Simulation summary

When SnCsI₂Br perovskite (P4/mmm) (+2% uniaxial strain along [100], other dimensions held) is calculated with PET-OMat-S (machine-learned potential), the energy relative to the unstrained cell is 2.074 meV/atom and the uniaxial stress, positive in tension is 0.685 GPa.